First-principles data

HSE06+D3 run on orthorhombic RbAgTe (Pmma) finished: calculated E_g^dir = 1.78 eV, ρ_calc = 5.18 g cm⁻³, formation energy with respect to competing phases = 99 meV/atom
r2SCAN run on monoclinic ZnBeSi4O10 (P2) finished: calculated band gap E_g = 5.3 eV
HSE06 run on Ba3MoN3H (P-6m2) finished: ρ_calc = 5.76 g cm⁻³
r2SCAN+rVV10 run on rhombohedral CsTlGe2I6 (R3) finished: effective hole mass m_h* along the direction of largest mass = 0.18 mₑ, separation ΔE between the top valence band and the next lower band at the hole band edge = 1.19 eV, minimum energy separation to the next conduction band for states near the CBM = 0.10 eV, closest approach in energy of the top valence band to the next lower band around the VBM = 1.10 eV